Simulation summary

Task: estimate the r²SCAN+rVV10 shifted to the HSE06 gap result for NiP2S6 [C2].
Answer: refractive index at long wavelengths 3.60, electronic permittivity 12.9, refractive index at 589 nm 2.36, birefringence at long wavelengths 0.832, birefringence at 589 nm 0.159 and onset of direct absorption at 1 per μm 1.13 eV

Task: estimate the r²SCAN+rVV10 shifted to the HSE06 gap result for RaSeCl [Immm].
Answer: refractive index at long wavelengths 1.94, electronic permittivity 3.76, refractive index at 589 nm 2.00, birefringence at long wavelengths 0.198, birefringence at 589 nm 0.243 and onset of direct absorption at 1 per μm 4.41 eV

Q: What does r²SCAN shifted to the HSE06 gap give for Na5TlS4 [P21/m]?
A: The refractive index at long wavelengths is 2.09, the electronic permittivity is 4.39, the refractive index at 589 nm is 2.28, the birefringence at long wavelengths is 0.049, the birefringence at 589 nm is 0.112 and the onset of direct absorption at 1 per μm is 2.39 eV.

Q: What does r²SCAN shifted to the HSE06 gap give for hexagonal CsNpO₂(CO₃) [P6₃/mmc]?
A: The refractive index at long wavelengths is 1.67, the electronic permittivity is 2.79, the refractive index at 589 nm is 1.69, the birefringence at long wavelengths is 0.121, the birefringence at 589 nm is 0.125 and the Abbe number is 65.